Calculated properties

Mo3Al (No. 223), Sn impurity, element-rich limits at μi = μi(pure element) or where a vacancy formation energy reaches zero, other compounds neglected by RPBE on r2SCAN geometries (remark: the same calculation in r2SCAN missed its lab check; this route is in doubt) → activation energy for Mo-vacancy-mediated diffusion at equilibrium under Mo-rich conditions, referenced to the most stable site 7.22 eV, Al-rich equilibrium activation enthalpy of diffusion via V_Mo, with its most stable site as the zero of energy 5.68 eV
Mo2C (No. 60), Ir impurity, element-rich limits at μi = μi(pure element) or where a vacancy formation energy reaches zero, other compounds neglected by PBEsol on r2SCAN geometries (remark: the same calculation in r2SCAN missed its lab check) → activation energy for Mo-vacancy-mediated diffusion at equilibrium under Mo-rich conditions, referenced to the most stable site 5.28 eV, C-rich equilibrium activation enthalpy of diffusion via V_Mo, with its most stable site as the zero of energy 4.97 eV